{"formula": "orthorhombic ScTa3N6", "sg": "#31", "xc": "DFT (r2SCAN)", "net magnetic moment μ [μB per atom]": 0.00}
{"formula": "orthorhombic YZn2MoO6", "sg": "#29", "xc": "DFT (r2SCAN)", "remark": "the magnetic order is undecided", "net magnetic moment μ [μB per atom]": 0.05}
{"formula": "hexagonal-diamond Ge", "sg": "P63/mmc", "xc": "DFT (r2SCAN)", "net magnetic moment μ [μB per atom]": 0.00}
{"formula": "Be2PdBr6", "sg": "Pmna", "xc": "optB86b-vdW", "net magnetic moment μ [μB per atom]": 0.00}
{"formula": "trigonal MgAg4Bi2", "sg": "#147", "xc": "r2SCAN+rVV10", "net magnetic moment μ [μB per atom]": 0.00}
{"formula": "LuB3O6", "sg": "Pca21", "xc": "DFT (r2SCAN)", "net magnetic moment μ [μB per atom]": 0.00}
{"formula": "monoclinic CrIrSi2", "sg": "#11", "xc": "DFT (r2SCAN)", "net magnetic moment μ [μB per atom]": 0.00}
{"formula": "TlFeO2", "sg": "R32", "xc": "r2SCAN+U", "net magnetic moment μ [μB per atom]": 0.00}
{"formula": "orthorhombic Ag2Mg2SiO5", "sg": "#40", "xc": "DFT (r2SCAN)", "net magnetic moment μ [μB per atom]": 0.00}
{"formula": "orthorhombic LaAl3O6", "sg": "#36", "xc": "r2SCAN+rVV10", "net magnetic moment μ [μB per atom]": 0.00}
{"formula": "tetragonal Ca4Nd4Cu3Al2O16", "sg": "#139", "xc": "DFT (r2SCAN)", "remark": "4f moments left out", "net magnetic moment μ [μB per atom]": 0.00}
{"formula": "ZnNbN", "sg": "P3m1", "xc": "DFT (r2SCAN)", "net magnetic moment μ [μB per atom]": 0.00}
{"formula": "orthorhombic La2Zn2BN3", "sg": "#59", "xc": "DFT (r2SCAN)", "net magnetic moment μ [μB per atom]": 0.00}
{"formula": "tetragonal CuIn2AsSe2", "sg": "#119", "xc": "r2SCANh", "net magnetic moment μ [μB per atom]": 0.00}
{"formula": "PtBe", "sg": "P4/mmm", "xc": "DFT (r2SCAN)", "net magnetic moment μ [μB per atom]": 0.00}
{"formula": "trigonal ordered Sr0.5Ca0.5Sn2", "sg": "#164", "xc": "DFT (r2SCAN)", "net magnetic moment μ [μB per atom]": 0.00}